Computed values

| formula | space group | functional | bulk elastic modulus [GPa] |
|---|---|---|---|
| Lu2RuB6 | Pbam | r2SCAN | 219 |
| SnMn$_{4}$Y | F$\bar{4}$3m | r2SCAN | 65 |
| Mn2NiGa | P4/nmm | r2SCAN | 124 |
| Ru$_{4}$LaNaAs$_{4}$ | P4/mmm | r2SCAN | 76 |